Simulation summary

Q: What does r²SCAN+D3(BJ)-ATM give for hexagonal YGaO3 (P63cm)?
A: The calculated widest gap near the Fermi level is 3.711 eV and the calculated gap between filled and empty levels is 3.711 eV.

Task: estimate the r2SCAN result for a neutral Au interstitial in KAuCdSe2 (P-1) (30-atom cell).
Answer: largest shift of a host atom 1.204 Å